Calculated properties

When Ba4InP4 [#137] is calculated with r2SCAN+rVV10, the Ba-5d N(EF) per eV per Ba atom is 0.24, the In-5s N(EF) per eV per In atom is 0.001, the In-5p N(EF) per eV per In atom is 0.011 and the P-3p N(EF) per eV per P atom is 1.64. We ran DFT-r2SCAN on CaTaIr2 [#123] and found that its Ca-3d N(EF) per eV per Ca atom is 0.37, its Ta-5d N(EF) per eV per Ta atom is 0.63 and its Ir-5d N(EF) per eV per Ir atom is 0.31. We ran r2SCAN+U on BaPrMn2O6 [#123] and found that its Ba-5d N(EF) per eV per Ba atom is 0.002, its Pr-5d N(EF) per eV per Pr atom is 0.003, its Mn-3d N(EF) per eV per Mn atom is 0.25 and its O-2p N(EF) per eV per O atom is 0.058. We ran r2SCAN+rVV10 on La3CuN [#127] and found that its La-5d N(EF) per eV per La atom is 0.90, its La-4f N(EF) per eV per La atom is 0.068, its Cu-3d N(EF) per eV per Cu atom is 0.14 and its N-2p N(EF) per eV per N atom is 0.046. We ran DFT-r2SCAN on Ti3NbGa2C2 [P3m1] and found that its Ti-3d N(EF) per eV per Ti atom is 0.57, its Nb-4d N(EF) per eV per Nb atom is 0.67, its Ga-4s N(EF) per eV per Ga atom is 0.017, its Ga-4p N(EF) per eV per Ga atom is 0.12 and its C-2p N(EF) per eV per C atom is 0.027. We ran DFT-r2SCAN on Sc8Sb [#139] and found that its Sc-3d N(EF) per eV per Sc atom is 1.13, its Sb-5s N(EF) per eV per Sb atom is 0.012 and its Sb-5p N(EF) per eV per Sb atom is 0.11. We ran r2SCAN+rVV10 on AgVTe4 [#12] and found that its Ag-4d N(EF) per eV per Ag atom is 0.025, its V-3d N(EF) per eV per V atom is 0.33, its Te-5s N(EF) per eV per Te atom is 0.007 and its Te-5p N(EF) per eV per Te atom is 0.20. When YPdZn4 [#63] is calculated with DFT-r2SCAN, the Y-4d N(EF) per eV per Y atom is 1.16, the Pd-4d N(EF) per eV per Pd atom is 0.14 and the Zn-3d N(EF) per eV per Zn atom is 0.009. When YSc3Ni2 [C2/m] is calculated with DFT-r2SCAN, the Y-4d N(EF) per eV per Y atom is 0.66, the Sc-3d N(EF) per eV per Sc atom is 0.70 and the Ni-3d N(EF) per eV per Ni atom is 0.43. We ran DFT-r2SCAN on GdThB8 [#65] and found that its Gd-5d N(EF) per eV per Gd atom is 0.25, its Gd-4f N(EF) per eV per Gd atom is 0.065, its Th-6d N(EF) per eV per Th atom is 0.23, its Th-5f N(EF) per eV per Th atom is 0.30 and its B-2p N(EF) per eV per B atom is 0.085. When Sc2MnGe2 [#12] is calculated with DFT-r2SCAN, the Sc-3d N(EF) per eV per Sc atom is 0.47, the Mn-3d N(EF) per eV per Mn atom is 0.27, the Ge-4s N(EF) per eV per Ge atom is 0.008 and the Ge-4p N(EF) per eV per Ge atom is 0.090. We ran r2SCAN+U on CoPdO4 [#14] and found that its Co-3d N(EF) per eV per Co atom is 0.60, its Pd-4d N(EF) per eV per Pd atom is 0.39 and its O-2p N(EF) per eV per O atom is 0.46. When Sc6Mg5Ag [Cmmm] is calculated with DFT-r2SCAN, the Sc-3d N(EF) per eV per Sc atom is 1.40 and the Ag-4d N(EF) per eV per Ag atom is 0.11. When Y3CTe2 [#15] is calculated with r2SCAN+rVV10, the Y-4d N(EF) per eV per Y atom is 0.62, the C-2p N(EF) per eV per C atom is 0.098, the Te-5s N(EF) per eV per Te atom is 0.005 and the Te-5p N(EF) per eV per Te atom is 0.075. We ran DFT-r2SCAN on Sr2Pd4GaSb3 [#115] and found that its Sr-4d N(EF) per eV per Sr atom is 0.47, its Pd-4d N(EF) per eV per Pd atom is 0.35, its Ga-4s N(EF) per eV per Ga atom is 0.15, its Ga-4p N(EF) per eV per Ga atom is 0.54, its Sb-5s N(EF) per eV per Sb atom is 0.059 and its Sb-5p N(EF) per eV per Sb atom is 0.58. We ran DFT-r2SCAN on Ta3NbMo8 [#71] and found that its Ta-5d N(EF) per eV per Ta atom is 0.32, its Nb-4d N(EF) per eV per Nb atom is 0.34 and its Mo-4d N(EF) per eV per Mo atom is 0.32. When CaPt2Sb2 [#11] is calculated with DFT-r2SCAN, the Ca-3d N(EF) per eV per Ca atom is 0.22, the Pt-5d N(EF) per eV per Pt atom is 0.26, the Sb-5s N(EF) per eV per Sb atom is 0.050 and the Sb-5p N(EF) per eV per Sb atom is 0.37. We ran DFT-r2SCAN on LaAu2Zn [#62] and found that its La-5d N(EF) per eV per La atom is 0.94, its La-4f N(EF) per eV per La atom is 0.094, its Au-5d N(EF) per eV per Au atom is 0.047 and its Zn-3d N(EF) per eV per Zn atom is 0.007. We ran DFT-r2SCAN on Ba3Zn4In2 [#12] and found that its Ba-5d N(EF) per eV per Ba atom is 0.89, its Zn-3d N(EF) per eV per Zn atom is 0.008, its In-5s N(EF) per eV per In atom is 0.034 and its In-5p N(EF) per eV per In atom is 1.08. When NaW7O17(PO4)2 [#1] is calculated with r2SCAN+U, the W-5d N(EF) per eV per W atom is 0.31, the P-3p N(EF) per eV per P atom is 0.004 and the O-2p N(EF) per eV per O atom is 0.016. When Th2Fe17 [#166] is calculated with DFT-r2SCAN, the Th-6d N(EF) per eV per Th atom is 0.44, the Th-5f N(EF) per eV per Th atom is 0.23 and the Fe-3d N(EF) per eV per Fe atom is 0.47. When LaMg11 [#141] is calculated with DFT-r2SCAN, the La-5d N(EF) per eV per La atom is 1.33 and the La-4f N(EF) per eV per La atom is 0.11. We ran DFT-r2SCAN on Ba2PdPt [#11] and found that its Ba-5d N(EF) per eV per Ba atom is 0.11, its Pd-4d N(EF) per eV per Pd atom is 0.042 and its Pt-5d N(EF) per eV per Pt atom is 0.078. We ran r2SCAN+rVV10 on KThPt2Sb2 [#164] and found that its Th-6d N(EF) per eV per Th atom is 0.32, its Th-5f N(EF) per eV per Th atom is 0.15, its Pt-5d N(EF) per eV per Pt atom is 0.18, its Sb-5s N(EF) per eV per Sb atom is 0.010 and its Sb-5p N(EF) per eV per Sb atom is 0.37.